CsAlSO (Imma)
functional: r²SCAN
remark: doubtful: it includes the strain energy of another functional's geometry
enthalpy of mixing ΔH_mix from the Fd-3m end members CsAlO2 and CsAlS2: -67.17 meV/atom